{"compound": "BaNbO6Sb", "space_group": "P312, #149", "method": "PBE", "atomic volume [Å³/atom]": 16.2}